r²SCAN run on Cu3Ag (P4/nmm) finished: plasma frequency = 8.65 eV, root-mean-square Fermi velocity = 11.4 ×10⁵ m/s, product of resistivity and mean free path = 7.62 ×10⁻¹⁶ Ω m², ħω_p,min = 8.40 eV, maximum plasma energy ħω_p = 8.77 eV, product of bulk resistivity and mean free path (ρ0λ) along the optimal axis = 7.23 ×10⁻¹⁶ Ω m²
r²SCAN run on Y2Ir5InGa2 (P4/mbm) finished: nearest-neighbour Ir–Ga distance = 2.49 Å, nearest-neighbour Y–Ga distance = 2.77 Å, nearest-neighbour Ir–In distance = 2.81 Å
r²SCAN run on Ce2CuIn8 (P4/mmm) finished: maximum spin moment within an atomic sphere = 0.97 Bohr magnetons
r²SCAN+rVV10 run on BaHI (P4/nmm) finished: elastic constant C11 = 54.9 GPa, elastic constant C12 = 22.5 GPa, elastic constant C13 = 20.6 GPa, elastic constant C33 = 35.8 GPa, elastic constant C44 = 20.3 GPa, elastic constant C66 = 25.0 GPa
r²SCAN+U run on CuNi2(PO4)2 (P2_1/c) finished: elastic constant C46 = -0.7 GPa
r²SCAN run on Mg2Pd4SnBi (R-3m) finished: average Mg Bader charge = 1.61 e, average Pd Bader charge = -0.92 e, average Sn Bader charge = 0.41 e, average Bi Bader charge = 0.04 e
r²SCAN run on NaCePu2S4 (P2/m) finished: magnetisation μ0M = 0.073 T, spin polarization P at the Fermi energy = 18 %
HSE06 run on Sr2MnAlSe5 (Cmc2_1) finished: calculated energy gap for one spin direction = 2.66 eV